gas-phase dissociative electron attachment e⁻ + 1,3-C4F6 → C2F3⁻ + C2F3, parent molecule: hexafluoro-1,3-butadiene by CCSD(T)//ωB97X-D3(BJ) (remark: not checked against measurements) => thermodynamic threshold (T = 0 K) 3.05 eV